Simulation summary

Crystal, Symmetry, Case, Method, Remark, Result
cubic GaSb, "F-43m, no. 216", "Sb-site O in the core of the 90° Sb-core Shockley partial, Burgers vector 1/6⟨112⟩, line along ⟨110⟩, glide plane (111), core structure: glide set, with the double-period reconstruction, one defect per 17.3 Å of line", r2SCAN meta-GGA, "this method missed its lab check in Si; includes the potential of a charged line, which depends on the cell", binding energy to the dislocation (positive = attractive) at a Fermi level 0.07 eV above the VBM 1.67 eV; binding energy to the dislocation (positive = attractive) at a Fermi level 0.35 eV above the VBM 1.91 eV
the reaction Cu(hfac)(cod)* → Cu(cyclo[CCH2CH2CHCHCH2CH2CH])(hfac)* + H* on Al-terminated θ-CuAl2(001) precovered with 1.6 CH3CH(CH2)CH3 per nm², -, "1.83 nm² cell, cod: 1,5-cyclooctadiene, hfac: hexafluoroacetylacetonate", optB88-vdW//rev-vdW-DF2, "the same calculation in rev-vdW-DF2 missed its lab check on clean surfaces' barriers; the layer has a lower arrangement that the search missed; the barrier may be too high, as the path starts above the reactants' lowest state; the barrier may be too low, as DFT didn't follow the whole path; the clean surface was searched harder than the layer; the clean surface's value is doubtful; it binds differently on the clean surface", "coverage-induced shift of the transition-state energy from its clean-surface value, both relative to the gas phase -0.88 eV"
BPSG with an atomic ratio B:P:Si = 3:2:14 (modeled as Si28B6P4O75), -, "reaction Si-O + HBr → Si-Br + H-O of one molecule with one Si-O bond, at one typical 1.61 Å bond of the attacked SiO4 unit, leaving O shared by 2 Si with a bond angle of 150°, product-state values", r2SCAN+rVV10, the glass is a bond-switching model, atoms-in-molecules (AIM) charge on the Si undergoing attack 3.16 e; Bader charge of the leaving oxygen -1.45 e; Bader charge of the bromine from the molecule -0.68 e; partial charge (Bader) on the transferred H 0.65 e
m-HfO2, -, "Sr_Hf–W_Hf, charge -2, spin 1, about C1 symmetry, nucleus: Hf with 7 O at 2.04 to 2.24 Å, 3.53 Å from the atom with the most spin", HSE06 hybrid DFT, hardly checked against measurements for such a metal; the isotropic part lacks core polarization, smallest-magnitude principal value of the ¹⁷⁷Hf hyperfine tensor 3.96 MHz; ¹⁷⁷Hf principal hyperfine coupling constant (middle by magnitude) 4.33 MHz; principal component of A(¹⁷⁷Hf) with the largest absolute value 4.78 MHz
amorphous oxide of In and Zn in the atomic ratio 1:3, -, "O atom (of a hydroxyl; neighbours Zn at 2.06 Å (which has 4 O), In at 2.16 Å (5 O), In at 2.30 Å (6 O); H at 1.019 Å; 1.02 Å from the defect) at interstitial H (charge +1; as a hydroxyl; nearest metals Zn at 2.3 Å, Zn at 2.4 Å, In at 2.6 Å, In at 2.8 Å and In at 2.9 Å)", HSE06 ΔSCF on r2SCAN geometries, "a learned potential made the glass; without the cell's charged background, about 0.2 eV higher per unit of positive charge", O 1s binding energy relative to the average for oxygen in the defect-free film 1.60 eV
In replacing Hf near the interface of an amorphous HfO2 layer on amorphous In3GaZn2O8, -, "located 2.1 Å from interface 1 within amorphous HfO2, 8 O nearest neighbours, E_F at VBM(a-In3GaZn2O8), μ referenced to tetragonal In, hcp Hf", HISS, one site in one model; a hybrid's energy for a metal is a doubtful reference; not checked against measurements, formation energy (q = +1) 6.66 eV; formation energy (q = 0) 8.31 eV; formation energy (q = -1) 9.52 eV
amorphous form of Ga2O3, -, "Ga atom (bonded to 4 O; 3.05 Å from the defect) at an O vacancy (charge +2; the missing O was bonded to 3 Ga; nearest metals Ga at 2.1 Å, Ga at 2.1 Å, Ga at 2.2 Å, Ga at 3.1 Å and Ga at 3.1 Å)", r2SCAN meta-GGA, such values missed their lab check; a learned potential made the glass, ⁷¹Ga quadrupole coupling C_Q (eQV_zz/h) -23.1 MHz; electric field gradient asymmetry parameter 0.59
near-interface V_In in a pseudomorphic In0.5Ga0.5As/InP(001) heterostructure, -, "2.2 Å from interface 1 on the In0.5Ga0.5As side, site with 4 As neighbors", HSE06 hybrid DFT, one site in one model; one charge is only metastable; the defect moves or rebonds away from this site; this method missed its lab check, "E_t − E_v (+2/+1), InP 0.06 eV; depth of the (+2/+1) level below the InP conduction band minimum 1.26 eV"
lone Bi adatom on stepped Zn(0001) at the B step (triangular microfacet), -, -, transition-state theory on PBEsol with r2SCAN+rVV10's prefactor, "the same calculation in r2SCAN+rVV10 missed its lab check on barriers; the adatom is metastable, as it's lower once it enters or rearranges the surface", "k_hop,down per path (T = 25 °C) 0.23 s⁻¹; k_hop,down per path (T = 100 °C) 90 s⁻¹; k_hop,down per path (T = 250 °C) 81000 s⁻¹; k_hop,down per path (T = 400 °C) 3.5e+06 s⁻¹"
bare α-Al2O3(0001), -, "reaction Ti(OiPr)4 → Ti(OiPr)3* + OiPr* (dissociative adsorption), 1.37 nm² cell", RPBE//r2SCAN+rVV10, not checked against measurements, "ΔE_ads of the pre-reaction complex (negative when bound) -1.93 eV; energy change on forming the product from the separated reactants -2.33 eV; reaction energy from infinitely separated reactants to the product, best site found -2.45 eV"
amorphous Ga-Zn oxide (Ga:Zn = 5:1), -, "O atom (bonded to 3 Ga; 2.82 Å from the defect) at an O vacancy holding one H (charge -1; as H on metal; the missing O was bonded to 3 Ga; nearest metals Ga at 1.6 Å, Ga at 1.7 Å, Ga at 2.1 Å, Ga at 3.2 Å and Ga at 3.6 Å)", r2SCAN meta-GGA, such values missed their lab check; a learned potential made the glass; metals trap two of the electrons, electric quadrupole coupling constant C_Q of the O-17 nucleus 6.11 MHz; electric field gradient asymmetry parameter 0.07
monoclinic ZrO2, P21/c, "Ca on Zr's site next to N on O's site, in its lowest form at each charge", r2SCAN meta-GGA, not checked against measurements, "trace of the relaxation volume tensor for q = +2, E_F at the VBM 15.1 Å³; ΔV_rel (q = +2, E_F = E_C) 15.3 Å³"
"CH3OH(ads) → CH3O(ads) + H(ads) on Ru(10-15) with 1.2 nm⁻² of preadsorbed 2,3-dimethylbutadiene", -, "1.69 nm² cell, dmbd: 2,3-dimethylbutadiene", r2SCAN+rVV10//rev-vdW-DF2, the same calculation in rev-vdW-DF2 missed its lab check on clean surfaces' barriers, activation energy (E_a) relative to the adsorbed reactant state 0.49 eV; activation energy of the reverse reaction from the separately adsorbed products 1.52 eV
alpha-cristobalite SiO2 (101) surface carrying 4.9 × 10¹⁴ single silanols/cm², -, "band of the symmetric N-C stretch of CH3 bonded to N (3 modes per cell) at the reacting site after the step Mg-O-H* + Hf(NMe2)4 → Mg-O-Hf(NMe2)3* + HNMe2 (earlier: MgCp2 binds at O-H and loses Cp as CpH, then H2O replaces the grafted group's Cp with OH, releasing CpH), cell area 1.6 nm²", DFT (PBEsol), the product may have lower forms, average length of the stretching bonds 1.453 Å
amorphous In-Zn oxide (In:Zn = 5:1), -, "O atom (bonded to 3 In; 3.46 Å from the defect) at an O vacancy (charge +2; the missing O was bonded to 3 In; nearest metals In at 2.3 Å, In at 2.5 Å, In at 3.0 Å, In at 3.6 Å and In at 3.7 Å)", r2SCAN meta-GGA, "not checked against measurements; a learned potential made the glass; includes a lasting rearrangement of the glass; without the cell's charged background, about 0.2 eV higher per unit of positive charge; with the core hole its sign may differ", initial-state contribution to the O 1s binding energy shift from the average over O atoms in the defect-free film -0.32 eV; defect-induced initial-state shift in the O 1s binding energy of the same atom -0.20 eV
gaseous SnCl3(SMe), -, name: trichloro(methanethiolato)tin, binary-encounter-Bethe (BEB) theory on Hartree-Fock orbitals with an ωB97M-V threshold, this method missed its lab check, maximum total electron-impact ionization cross section 18.2 Å²
clean copper (100) surface, -, "ordered monolayer of the thiol C6H5F9S (R-SH → RS* + ½ H2, R = 1H,1H,2H,2H-perfluorohexyl), molecules packed at 2.25 per nm², 1 to a cell", BEEF-vdW on rev-vdW-DF2 geometries, this kind of calculation missed its lab check; without the metal adatoms that real thiolates bind; such changes were mostly too negative, ΔWF upon coating -0.52 eV
hydroxylated (001) surface of anatase TiO2 with 4.7 terminal OH groups per nm², -, "O atom (in C6H15O3Ti; bonded to C and Ti, and to Ti of the surface) of the adsorbed product of the step O-H* + Ti(OEt)4 → O-Ti(OEt)3* + EtOH, 0.78 nm⁻² coverage", HSE06 ΔSCF on r2SCAN+rVV10 geometries, not checked against measurements; the real surface's full reconstruction is left out; the product may have lower forms, core-level O 1s binding-energy shift (relative to O bonded to C and Ti in gaseous Ti(OEt)4) 0.51 eV
S vacancy with added N near the interface of amorphous HfO2 on monolayer MoS2, -, "interface 1, 1.5 Å deep in the monolayer MoS2", HISS, one site in one model; a nearby site is lower; a lower state of another sort isn't counted; a broken-symmetry spin state; not checked against measurements, "detachment energy of nitrogen as a free atom, with the charge state staying at -1 5.69 eV"
near-interface Ga vacancy in an a-HfO2/a-InGaZnO4 stack, -, "1.0 Å deep in a-InGaZnO4, measured from interface 1", TASK, one site in one model; the defect moves or rebonds away from this site; includes a wider rearrangement of the stack; the same calculation in HSE06 missed its lab check, (-1/-3) charge transition level above the VBM of amorphous InGaZnO4 1.41 eV
amorphous In-Ga-Zn oxide (In:Ga:Zn = 1:3:6), -, "H atom (neighbours Zn at 1.57 Å (which has 3 O), Zn at 1.88 Å (4 O); nearest O at 2.35 and 2.83 Å) at interstitial H (charge -1; as H on metal; nearest metals Zn at 1.6 Å, Zn at 1.9 Å, Zn at 2.7 Å, Ga at 2.9 Å and Zn at 3.3 Å)", LAK on r2SCAN geometries, "such values missed their lab check, which had only other elements; a learned potential made the glass; usually not the lowest form at this charge; includes a lasting rearrangement of the glass", ²H quadrupole coupling C_Q (eQV_zz/h) 0.068 MHz; electric field gradient asymmetry parameter 0.32
elementary step Si2H6(ads) + F(ads) → SiH3SiH2(ads) + HF(ads) on tetragonal WSi2(112) (Si termination) precovered with 14.5 F nm⁻², -, surface cell area 1.24 nm², rev-vdW-DF2, "this method missed its lab check on clean surfaces' barriers; the layer has a lower arrangement that the search missed; the surface itself rearranges; the layer rearranges into a higher form than its reference, and a lower one may exist; may include a further rebuilding of the surface", "coverage-induced shift of the transition-state energy from its clean-surface value, both relative to the gas phase 1.98 eV"
the reaction 2 Ni(EtCp)2(g) + 3 Al(CH3)3(g) + 5/2 H2(g) → Ni2Al3(s) + 4 cyclo[C(CHCH3)CHCHCHCH](g) + 9 CH4(g), -, -, r2SCAN+rVV10//rev-vdW-DF2, "this method missed its lab check, putting depositions too far uphill", "ΔE_el for the reaction -5.56 eV; Gibbs reaction energy at 200 °C, all gases at 1 bar each -8.11 eV; Gibbs reaction energy at 300 °C, all gases at 1 bar each -8.68 eV; Gibbs reaction energy at 400 °C, all gases at 1 bar each -9.22 eV"
a-In–Ga–Zn–O with cation ratio In:Ga:Zn = 3:2:1, -, "In atom (with a share of the trapped electrons; neighbours O at 2.18, 2.19 and 2.36 Å; nearest metal Zn at 3.01 Å; 2.35 Å from the defect) at an O vacancy holding one H (charge -1; as H on metal; the missing O was bonded to 4 In; nearest metals In at 1.9 Å, In at 2.1 Å, In at 2.4 Å, In at 2.9 Å and Ga at 3.5 Å)", LAK on r2SCAN geometries, "such values missed their lab check, which had only other elements; a learned potential made the glass; it may ionize in a larger cell; metals trap two of the electrons, and in HSE06 such forms are almost never as stable as charge +1", ¹¹⁵In nuclear quadrupole coupling constant (C_Q) -303 MHz; electric field gradient asymmetry parameter 0.58
dissociation CoI* → Co* + I* on Co/Si-terminated CoSi2(110), -, -, rev-vdW-DF2, -, stretched Co-I bond length in the TS geometry (bond breaking) 3.72 Å; magnitude of the imaginary frequency at the transition state in the rigid-slab approximation 21 cm⁻¹; net Bader charge of the adsorbate at the transition state -0.54 e; ZPE correction to the forward barrier 0.00 eV
SiO2/Si(001), -, O atom (bonded to 2 Si at 1.58 to 1.68 Å with an angle of 159°; 2.6 Å from the defect's centre; 0.6 Å into the amorphous SiO2 from the interface) at a regular Si-Si bond with added F (charge +1; 0.2 Å into the amorphous SiO2 from the interface) in a stack, HSE06 ΔSCF, atoms' shifts narrowly missed their lab check; one small model of the interface, defect-induced shift in the O 1s binding energy of the same atom 1.39 eV
PH3 adsorbed on bare Ag(111), -, "coverage 0.87 per nm², intact", RPBE, -, "min. d(P–Ag), adsorbate P to surface Ag 2.63 Å"
"Si0.5Ge0.5(100), with OH on each dimer's Si and H on its Ge, on alternate sides of the row", -, "band of the bend of GeH bonded to Ge and two Si (2 modes per cell) at the reacting site before the step O-H* + MoO2Cl2 → O-MoO2Cl* + HCl, 1.2 nm² cell", DFT (PBEsol), "not checked against measurements; one random arrangement of the alloy; rough, from few k-points", "infrared intensity per cell, sum of the two in-plane polarizations 820 km/mol"
"InGaZnO4 (amorphous, surface OH: 6.9 nm⁻²)", -, "band of the O-H stretch of weakly hydrogen-bonded OH bonded to Ga and In (one mode per cell) at the reacting site after the step O-H* + SiH3(NiPr2) → O-SiH3* + HNiPr2, cell area 1.2 nm²", DFT (PBEsol), "not checked against measurements; one small patch, and a learned potential made the glass; the product may have lower forms", infrared band strength per cell for out-of-plane polarisation 61 km/mol
reaction Ti(N(CH3)2)4* → Ti(N(CH3)2)3* + N(CH3)2* on Si-terminated C54-TiSi2(111) precovered with 8.8 Si per nm², -, surface cell area 1.82 nm², r2SCAN+rVV10//rev-vdW-DF2, "the same calculation in rev-vdW-DF2 missed its lab check on clean surfaces' barriers; the surface itself rearranges; the barrier may be far too high, as the path may not begin at the reactant's lowest pose; the search may have missed a lower arrangement of the layer", activation energy of the reverse reaction from the separately adsorbed products 1.46 eV
amorphous oxide of In and Ga in the atomic ratio 3:1, -, "O atom (bonded to 3 In and 1 Ga; 3.51 Å from the defect) at interstitial H (charge -1; as a hydroxyl; nearest metals Ga at 2.3 Å, In at 2.6 Å, In at 2.8 Å, Ga at 3.0 Å and In at 3.3 Å)", r2SCAN meta-GGA, "such values missed their lab check; a learned potential made the glass; the structure isn't a minimum in HSE06; it may ionize in a larger cell; metals trap two of the electrons, and in HSE06 such forms are almost never as stable as charge +1; includes a lasting rearrangement of the glass", electric quadrupole coupling constant C_Q of the O-17 nucleus -3.24 MHz; electric field gradient asymmetry parameter 0.72
amorphous SiO2 on amorphous InGaZnO4 (model 2), -, Zn atom (bonded to 4 O at 1.89 to 2.08 Å and 1 F at 2.18 Å; bonded to the added F; 6.6 Å into the amorphous InGaZnO4 from the interface) at Sn on Ga's site with added F (charge 0; 5.0 Å into the amorphous InGaZnO4 from the interface) in a stack, HSE06 hybrid DFT, one small model of the interface, ground-state IAO charge of Zn 1.53 e